Calculated properties

1. Hf-Zr-Co compound Hf2ZrCo in No. 36, uniaxially strained by -2.4% along [100], zero transverse strain: r2SCAN+rVV10 density of states within about 0.2 eV of the Fermi level 1.094 states/eV per atom